Simulation summary

Crystal & Case & Functional & Remark & Binding energy (positive if bound) relative to 2 separate atoms of interstitial H 7.0 Å into the 4H-SiC (Fermi level at the CBM of 4H-SiC) [eV] \\
\hline
a Si vacancy with added 2 H near the interface of SiO2 on the polar faces of 4H-SiC & 0.7 Å into the 4H-SiC from interface 1, the Si face, (0001), of 4H-SiC against SiO2 & HSE06 hybrid DFT & one site in one model; not checked against measurements & 5.86 \\